bixbyite In2O3 (space group Ia-3), Ir on In's site, on the In site with 6 O neighbours at a mean 2.18 Å, net spin 1 μB at charge +1 and 0 μB at charge 0
functional: hybrid DFT (HSE06)
remark: such energies were too low in their lab check
E_opt (vertical), electron photoionization to the conduction band from charge 0: 1.17 eV